Calculated properties

We ran r²SCAN on CsV2O4(IO3)3 (Ima2) and found that its E_f is -1.27 eV/atom.